Calculated properties

[optB88-vdW] tetragonal Ga₅N₂As₃ in I-4m2, no. 119: calculated VBM–CBM gap = 0.00 eV
[PBEsol] trigonal Fe₂Co₃Si in P-3m1, no. 164: density of states within about 0.2 eV of the Fermi energy = 0.912 states/eV per atom, electron spin polarization in an energy window around EF = -56.02 %, arithmetic mean of the Voigt and Reuss shear moduli = 92.39 GPa, E_Hill = 243.0 GPa, elastic modulus C11 = 379.0 GPa, elastic modulus C12 = 140.3 GPa
[r2SCAN+rVV10] trigonal ZrHfMo in P3m1, no. 156: formation energy from the elements = 0.03 eV per atom
[HSE12+SOC] ScS in P-6m2: density of states within about 0.2 eV of the Fermi energy = 1.019 states/eV per atom, average vF = 3.071 10⁵ m/s
[AM05] Na4BaAs2 in R-3m: harmonic mean of the directional hole effective masses = 0.608 m₀
[r2SCAN] tetragonal CuGaAl in P4/nmm, no. 129: c-axis resistivity–mean free path product = 10.03 10⁻¹⁶ Ω m²
[LDA] monoclinic Fe₉Ge in C2/m, no. 12 (remark: doubtful: it includes the strain energy of another functional's geometry): formation energy from the elements = 0.02 eV per atom
[RPA@r2SCAN] AuSnAs in P3m1: formation energy from the elements = 0.02 eV per atom
[LAK] orthorhombic La₂PtCu in Amm2, no. 38, -3.6% biaxial strain in the (100) plane, other dimensions held: density of states within about 0.2 eV of the Fermi energy = 0.859 states/eV per atom, average vF = 3.960 10⁵ m/s
[PBEsol] trigonal Hg₃Al₃S₃I₂Br in P31m, no. 157: formation energy from the elements = -0.66 eV per atom
[BEEF-vdW] Hf2ZrSnSe8 in C2/m: density of states within about 0.4 eV of the Fermi energy = 0.206 states/eV per atom
[MEAM (force field)] orthorhombic Pd₃Cu₅ in Cmmm, no. 65, +1.6% uniaxial strain along [001]: minimum optical phonon frequency ω_min at the Γ point (imaginary modes negative) = 84.03 cm^-1
[HSE06] monoclinic AlBN₂ in Pm, no. 6: calculated smallest valence-to-conduction band gap at the same k-point = 4.472 eV
[HSE06] rhombohedral Zn₃In₂O₆ in R3m, no. 160, +3% biaxial strain in the (0001) plane: V/N = 13.2 Å3/atom
[MS-B86bl] monoclinic Cs₄Cu₄Te₃Se in Cm, no. 8: calculated VBM–CBM gap = 1.77 eV
[AM05] orthorhombic Cs₃Li₂Br₅ in Imm2, no. 44: electron band mass = 0.34 m₀
[MACE-MPA-0 (machine-learned potential)] tetragonal BaSr₂SnO in P4/mmm, no. 123 (remark: without LO-TO splitting): maximum zone-center phonon frequency (no LO-TO splitting) = 195 cm^-1
[PBEsol] tetragonal Ba₂SrCaSb₂ in P-4m2, no. 115 (remark: doubtful: the average over energy may be far from the value at the Fermi level itself, and can even change the other way): density of states within about 0.2 eV of the Fermi energy = 1.634 states/eV per atom
[r2SCAN] monoclinic AgGaTe₂O₈ in C2/m, no. 12: mean Ga-site bond distance (CN = 6) = 1.972 Å
[vdW-DF2] antiperovskite Sr3PbO in Pm-3m, +1% biaxial strain in the (110) plane (remark: without LO-TO splitting): maximum zone-center phonon frequency (no LO-TO splitting) = 224 cm^-1
[r2SCAN] C15 TaCo2 in Fd-3m: formation energy from the elements = -0.12 eV per atom
[LDA] monoclinic Au₆Bi₃Te₂Se in Cm, no. 8 (remark: doubtful: it includes the strain energy of another functional's geometry): formation energy from the elements = -0.06 eV per atom
[r2SCAN+D3(BJ)] trigonal InGa₃Te₃Se in P3m1, no. 156, +1.5% biaxial strain in the (0001) plane: minimum optical phonon frequency ω_min at the Γ point (imaginary modes negative) = 16.57 cm^-1
[r2SCAN] cubic PdTl₂F₆ in Fm-3m, no. 225 (remark: doubtful: two programs disagree under PBEsol): static dielectric constant = 12.5